First-principles data

We ran transition-state theory on HSE06-D3(BJ)//r2SCAN+rVV10 on (cyclopentadienyl)tris(dimethylamido)hafnium adsorbed on a full inhibitor layer of methanesulfonic acid (bound by MeSO3H + NH2* → CH3SO3* + NH3; 3.4 per nm²), less one molecule per cell, on a-Si3N4 slab terminated by NH2 (4.3 nm⁻²) and NH (4.3 nm⁻²) (1.16 nm² cell, gas at 10 Pa) (remark: not checked against measurements; one patch of a glass that a learned potential made; the slab has a lower form; with estimated vibrations) and found that its common logarithm of the fraction of sites occupied by the intact molecule at equilibrium at 250 °C, disregarding reactions is -5.6.
We ran transition-state theory on rev-vdW-DF2//r2SCAN+rVV10 on MoCl5 adsorbed on Si-CH3-terminated amorphous SiO2 (4.1 groups per nm²) (1.45 nm² cell, gas at 10 Pa) (remark: not checked against measurements; one patch of a glass that a learned potential made; the slab may have a lower form) and found that its common logarithm of the fraction of sites occupied by the intact molecule at equilibrium at 250 °C, disregarding reactions is -9.1.
We ran transition-state theory on r2SCAN+rVV10 on tricarbonyl(trimethylenemethane)ruthenium adsorbed on a full inhibitor layer of bis(dimethylamino)dimethylsilane (bound by SiMe2(NMe2)2 + H* → SiC4H12N* + C2H7N; 1.4 per nm²) on Cu2O(100) with a bridging OH density of 5.6 nm⁻², as a model of the native oxide on Cu (1.43 nm² cell, gas at 10 Pa) (remark: not checked against measurements; with estimated vibrations) and found that its common logarithm of the fraction of sites occupied by the intact molecule at equilibrium at 250 °C, disregarding reactions is -7.6.
We ran transition-state theory on rev-vdW-DF2//r2SCAN+rVV10 on aniline adsorbed on Mo(110) with a (2×1) array of threefold-coordinated O adatoms at a coverage of 0.5 ML (1.12 nm² cell, gas at 10 Pa) (remark: not checked against measurements) and found that its common logarithm of the fraction of sites occupied by the intact molecule at equilibrium at 250 °C, disregarding reactions is -3.0.
We ran transition-state theory on rev-vdW-DF2//r2SCAN+rVV10 on trimethylaluminium adsorbed on a full inhibitor layer of bis(dimethylamino)dimethylsilane (bound by SiMe2(NMe2)2 → SiC4H12N* + C2H6N*; 1.3 per nm²), less one molecule per cell, on bare (110) face of tungsten (1.48 nm² cell, gas at 10 Pa) (remark: not checked against measurements; with estimated vibrations) and found that its common logarithm of the fraction of sites occupied by the intact molecule at equilibrium at 250 °C, disregarding reactions is 0.0.
We ran transition-state theory on rev-vdW-DF2//r2SCAN+rVV10 on pyridine adsorbed on hydroxylated m-ZrO2(-111), bridging OH coverage 4.5 nm⁻² (1.33 nm² cell, gas at 10 Pa) (remark: not checked against measurements; includes a rearrangement of the surface) and found that its common logarithm of the fraction of sites occupied by the intact molecule at equilibrium at 250 °C, disregarding reactions is -3.0.
We ran transition-state theory on r2SCAN+rVV10 on MoO2Cl2 adsorbed on a full inhibitor layer of bis(dimethylamino)dimethylsilane (bound by SiMe2(NMe2)2 + H* → SiC4H12N* + C2H7N; 1.8 per nm²) on amorphous Al2O3 with 7.2 OH per nm² (1.11 nm² cell, gas at 10 Pa) (remark: not checked against measurements; one patch of a glass that a learned potential made; the slab has a lower form; with estimated vibrations) and found that its common logarithm of the fraction of sites occupied by the intact molecule at equilibrium at 400 °C, disregarding reactions is -2.5.
We ran transition-state theory on optB88-vdW//r2SCAN+rVV10 on tetrakis(dimethylamido)hafnium adsorbed on a full inhibitor layer of butanethiol (bound by BuSH → C4H9S* + ½ H2; 5.6 per nm²) on bare (110) face of copper (1.08 nm² cell, gas at 10 Pa) (remark: not checked against measurements; with estimated vibrations) and found that its common logarithm of the fraction of sites occupied by the intact molecule at equilibrium at 250 °C, disregarding reactions is -8.6.
When RuO4 adsorbed on a full inhibitor layer of ethanethiol (bound by EtSH → C2H5S* + ½ H2; 5.0 per nm²), less one molecule per cell, on bare TiN(100) (1.78 nm² cell, gas at 10 Pa) is calculated with transition-state theory on optB88-vdW//r2SCAN+rVV10 (remark: not checked against measurements; with estimated vibrations), the common logarithm of the fraction of sites occupied by the intact molecule at equilibrium at 250 °C, disregarding reactions is 0.0.
When AsH3 adsorbed on Si(100)-(2×1) with H-Si-Si-H surface dimers (one H per dimer atom) (1.18 nm² cell, gas at 10 Pa) is calculated with transition-state theory on ωB97M-V//r2SCAN+rVV10 (remark: not checked against measurements), the common logarithm of the fraction of sites occupied by the intact molecule at equilibrium at 250 °C, disregarding reactions is -8.5.
We ran transition-state theory on rev-vdW-DF2//r2SCAN+rVV10 on MoCl5 adsorbed on OH-terminated wz-CoO(0001), 5.7 bridge-bonded OH per nm², a model for cobalt's native oxide (1.40 nm² cell, gas at 10 Pa) (remark: not checked against measurements; includes a rearrangement of the surface; this method nearly closes the oxide's gap) and found that its common logarithm of the fraction of sites occupied by the intact molecule at equilibrium at 250 °C, disregarding reactions is 0.0.
When tetrakis(dimethylamido)hafnium adsorbed on a full inhibitor layer of ethanethiol (bound by EtSH → C2H5S* + ½ H2; 6.3 per nm²) on bare (0001) face of ruthenium (1.57 nm² cell, gas at 10 Pa) is calculated with transition-state theory on optB88-vdW//r2SCAN+rVV10 (remark: not checked against measurements; with estimated vibrations), the common logarithm of the fraction of sites occupied by the intact molecule at equilibrium at 250 °C, disregarding reactions is -8.6.
We ran transition-state theory on r2SCAN+rVV10 on HfCl4 adsorbed on a full inhibitor layer of iodoethane (bound by EtI → C2H5* + I*; 1.7 per nm²), less one molecule per cell, on amorphous HfO2 with 6.7×10¹⁴ OH/cm² (1.19 nm² cell, gas at 10 Pa) (remark: not checked against measurements; one patch of a glass that a learned potential made; with estimated vibrations) and found that its common logarithm of the fraction of sites occupied by the intact molecule at equilibrium at 250 °C, disregarding reactions is 0.0.
When bis(ethylcyclopentadienyl)ruthenium adsorbed on a full inhibitor layer of (dimethylamino)trimethylsilane (bound by SiMe3(NMe2) + H* → SiC3H9* + C2H7N; 3.4 per nm²), less one molecule per cell, on amorphous TiO2 with 4.1×10¹⁴ OH/cm² (1.46 nm² cell, gas at 10 Pa) is calculated with transition-state theory on rev-vdW-DF2//r2SCAN+rVV10 (remark: not checked against measurements; one patch of a glass that a learned potential made; with estimated vibrations), the common logarithm of the fraction of sites occupied by the intact molecule at equilibrium at 250 °C, disregarding reactions is -6.6.